Simulation summary

With HSE, we obtain for CdCaBaAs2 (space group #36) a theoretical widest band gap in the vicinity of the Fermi level of 1.344 eV and a theoretical HOMO-LUMO gap of 1.344 eV.

Calculations on the (010) face of Cu3Co (space group #12) (film thickness 3.7 Å) with HSE yield a theoretical bandgap of 0.0 eV.